DFT results

* orthorhombic AuBr4KRb [Pmmm]: DFT-r2SCAN mean atomic volume 36.0 Å^3/atom